Compound, Symmetry, Method, Result
PdCu2AgAu, C2/m, DFT-r2SCAN, nearest-neighbour bond length d(Pd–Cu) 2.61 Å; nearest-neighbour bond length d(Cu–Ag) 2.69 Å; nearest-neighbour bond length d(Cu–Au) 2.70 Å
HgH2SCl2, Cmc21, r2SCAN+rVV10, nearest-neighbour bond length d(H–S) 1.36 Å; nearest-neighbour bond length d(H–Cl) 2.33 Å; nearest-neighbour bond length d(Hg–S) 2.50 Å
Co3TeO8, R-3m, r2SCAN+U, nearest-neighbour bond length d(Co–O) 1.85 Å; nearest-neighbour bond length d(Te–O) 1.96 Å
Sc2Pd, P-62m, DFT-r2SCAN, nearest-neighbour bond length d(Sc–Pd) 2.58 Å
NiCuGa6, Cmmm, DFT-r2SCAN, nearest-neighbour bond length d(Ni–Ga) 2.42 Å; nearest-neighbour bond length d(Cu–Ga) 2.47 Å
Sc3Zr2Co2, C2/m, DFT-r2SCAN, nearest-neighbour bond length d(Zr–Co) 2.53 Å; nearest-neighbour bond length d(Sc–Co) 2.63 Å
ScMg4, I4/mmm, DFT-r2SCAN, shortest Mg–Mg bond length 3.09 Å; nearest-neighbour bond length d(Sc–Mg) 3.18 Å
UHf3N4, R-3m, DFT-r2SCAN, nearest-neighbour bond length d(Hf–N) 2.21 Å; nearest-neighbour bond length d(U–N) 2.48 Å
V4Ni2P3, Amm2, DFT-r2SCAN, nearest-neighbour bond length d(Ni–P) 2.24 Å; nearest-neighbour bond length d(V–P) 2.35 Å
BaIn7, P4/mmm, DFT-r2SCAN, shortest In–In bond length 2.82 Å; nearest-neighbour bond length d(Ba–In) 3.83 Å
Zr4W2C3P3, C2/c, DFT-r2SCAN, nearest-neighbour bond length d(W–C) 2.14 Å; nearest-neighbour bond length d(Zr–C) 2.32 Å; nearest-neighbour bond length d(W–P) 2.57 Å
Rb6NbP4, P63mc, r2SCAN+rVV10, nearest-neighbour bond length d(Nb–P) 2.39 Å; nearest-neighbour bond length d(Rb–P) 3.39 Å
ScZn2Al, Ama2, DFT-r2SCAN, nearest-neighbour bond length d(Zn–Al) 2.75 Å; shortest Zn–Zn bond length 2.75 Å; nearest-neighbour bond length d(Sc–Zn) 2.81 Å
HfAg2, I4/mmm, DFT-r2SCAN, shortest Ag–Ag bond length 2.85 Å; nearest-neighbour bond length d(Hf–Ag) 2.92 Å
Ba2Sb2O5, P21/c, DFT-r2SCAN, nearest-neighbour bond length d(Sb–O) 1.95 Å; nearest-neighbour bond length d(Ba–O) 2.62 Å
Cs2NaTlBr6, Fm-3m, r2SCAN+rVV10, nearest-neighbour bond length d(Tl–Br) 2.74 Å; nearest-neighbour bond length d(Na–Br) 2.84 Å; nearest-neighbour bond length d(Cs–Br) 3.94 Å
Ir2Al9, P21/c, DFT-r2SCAN, nearest-neighbour bond length d(Ir–Al) 2.46 Å
Ba4Sr5Ca4, I4/m, DFT-r2SCAN, shortest Ca–Ca bond length 3.92 Å; nearest-neighbour bond length d(Sr–Ca) 4.16 Å; nearest-neighbour bond length d(Ba–Sr) 4.21 Å; shortest Sr–Sr bond length 4.33 Å
SrRh5Sb3, Cmcm, DFT-r2SCAN, nearest-neighbour bond length d(Rh–Sb) 2.51 Å; nearest-neighbour bond length d(Sr–Sb) 3.47 Å
LiBeGaCl4, P21/m, r2SCAN+rVV10, nearest-neighbour bond length d(Be–Cl) 2.01 Å; nearest-neighbour bond length d(Li–Cl) 2.45 Å; nearest-neighbour bond length d(Ga–Cl) 2.81 Å
Fe2ZrAl, Fm-3m, DFT-r2SCAN, nearest-neighbour bond length d(Fe–Al) 2.68 Å; nearest-neighbour bond length d(Fe–Zr) 2.68 Å
KAgH2, I-42d, DFT-r2SCAN, nearest-neighbour bond length d(Ag–H) 1.85 Å; nearest-neighbour bond length d(K–H) 2.79 Å
BaMo(BO3)2, P-1, r2SCAN+U, nearest-neighbour bond length d(B–O) 1.36 Å; nearest-neighbour bond length d(Mo–O) 1.99 Å; nearest-neighbour bond length d(Ba–O) 2.74 Å
Pt6Bi2P, C2/m, DFT-r2SCAN, nearest-neighbour bond length d(Pt–P) 2.38 Å; nearest-neighbour bond length d(Pt–Bi) 2.94 Å
MgSbO2Br, P21/m, r2SCAN+rVV10, nearest-neighbour bond length d(Sb–O) 2.02 Å; nearest-neighbour bond length d(Mg–O) 2.06 Å; nearest-neighbour bond length d(Mg–Br) 2.60 Å
FrYZnSe3, Cmcm, r2SCAN+rVV10, nearest-neighbour bond length d(Zn–Se) 2.43 Å; nearest-neighbour bond length d(Y–Se) 2.86 Å; nearest-neighbour bond length d(Fr–Se) 3.68 Å
Sr2MgIn3Sn4, P-4m2, DFT-r2SCAN, nearest-neighbour bond length d(In–Sn) 2.80 Å; nearest-neighbour bond length d(Mg–Sn) 2.95 Å; nearest-neighbour bond length d(Sr–Sn) 3.76 Å
Pd6Pt2Ge, P-1, DFT-r2SCAN, nearest-neighbour bond length d(Pd–Ge) 2.64 Å; nearest-neighbour bond length d(Pt–Ge) 2.64 Å; nearest-neighbour bond length d(Pd–Pt) 2.71 Å
Sr2PdPuO6, R-3, r2SCAN+U, nearest-neighbour bond length d(Pd–O) 2.01 Å; nearest-neighbour bond length d(Pu–O) 2.18 Å; nearest-neighbour bond length d(Sr–O) 2.53 Å
Ni3RhCu, P21/m, DFT-r2SCAN, nearest-neighbour bond length d(Ni–Cu) 2.46 Å; shortest Ni–Ni bond length 2.46 Å; nearest-neighbour bond length d(Ni–Rh) 2.51 Å
Cs8Au5I, I-4, DFT-r2SCAN, nearest-neighbour bond length d(Cs–Au) 3.63 Å; nearest-neighbour bond length d(Cs–I) 3.79 Å
Sr2Cu3Ga5, Ibam, DFT-r2SCAN, nearest-neighbour bond length d(Cu–Ga) 2.50 Å; nearest-neighbour bond length d(Sr–Ga) 3.20 Å